Computed values

Crystal; Space group; Functional; Remark; Result
Ag2ZnI3Br; Pmn21; r2SCAN+rVV10; -; "occupation n_4d per Ag atom 9.9; occupied Ag 4d band center relative to the valence band maximum -2.66 eV; occupation n_3d per Zn atom 10; occupied Zn 3d band center relative to the valence band maximum -6.54 eV; occupation n_5p per I atom 5.5; occupied I 5p band center relative to the valence band maximum -2.13 eV"
SrTaO3; P4/mbm; r²SCAN; -; "mean Bader charge on strontium atoms 1.62 e; mean Bader charge on tantalum atoms 2.59 e; mean Bader charge on oxygen atoms -1.40 e"
RbGdZnTe3; Cmcm; HSE06; -; calculated electronic band gap 2.10 eV
Hf2Al3Si2; C2/m; r²SCAN; -; volume per atom 16.3 Å³/atom
(H3O)2UF6; C2/m; r2SCAN+rVV10; -; magnetic moment 0.13 μ_B/atom
Ti3O; P312; r²SCAN; -; "average Bader volume of Ti 14.7 Å3; average Bader volume of O 10.0 Å3"
RbYbBr3; Pnma; r2SCAN+rVV10; -; "band gap pressure coefficient 122 meV/GPa; calculated volume deformation potential of the band gap aV -2.76 eV; calculated direct-gap volume deformation potential aV -2.76 eV; incompressibility K 22.7 GPa"
CaLaNi17; R3m; r²SCAN; -; magnetic moment 0.50 μ_B/atom
ScNi2Sn; P63/mmc; r²SCAN; -; "Vzz(Sc) -1.97 ×10²¹ V/m²; EFG asymmetry parameter η at the Sc site 0.00; Sc NQCC (absolute value) 10.5 MHz; maximum scandium nuclear quadrupole resonance (NQR) frequency 2.24 MHz; Vzz(Ni) -3.93 ×10²¹ V/m²; EFG asymmetry parameter η at the Ni site 0.00"
Ba2Sr5Ca2; C2/m; r²SCAN; -; "average Bader volume of Ba 51.7 Å3; average Bader volume of Sr 56.2 Å3; average Bader volume of Ca 62.4 Å3"
Sc2WFe3; P63/mmc; r²SCAN; -; "spectral position of the reflectivity minimum 460 nm; reflectivity at the bottom of the spectral dip 48 %"
Cu2AuAl; I-4m2; r²SCAN; metallic, and in good metals electrons carry most of the heat; "B/G 3.75; longitudinal acoustic velocity 4.43 km s⁻¹; shear-wave speed cs 1.96 km s⁻¹; average sound velocity 2.22 km s⁻¹; θD 276 K; minimum lattice thermal conductivity 0.82 W/(m K)"